{"compound": "indium zinc oxide (amorphous, 1 In per 5 Zn)", "system": "O atom (neighbours Zn at 1.94 Å (which has 4 O), Zn at 1.95 Å (4 O), In at 2.11 Å (5 O); 3.9 Å from the defect) at an O vacancy (charge 0; the missing O was bonded to 1 In and 3 Zn; nearest metals Zn at 1.6 Å, Zn at 2.1 Å, Zn at 2.3 Å, In at 2.6 Å and Zn at 3.3 Å), 1 eV broadening applied, energy calibrant: measured ZnO peak", "method": "r2SCAN with half a core hole", "remark": "not checked against measurements; a learned potential made the glass", "peak cross-section of the O K-edge absorption (1st of 3 peaks) [Mb]": 0.90, "peak cross-section of the O K-edge absorption (2nd of 3 peaks) [Mb]": 0.97, "peak cross-section of the O K-edge absorption (3rd of 3 peaks) [Mb]": 0.45}